At the PET-MAD-S 1.6 (machine-learned potential) level, Ga3Al3N4P2 [Cm] shows a Voigt–Reuss–Hill shear modulus of 76.66 GPa and an isotropic Young's modulus in the Voigt–Reuss–Hill (VRH) scheme of 196.0 GPa.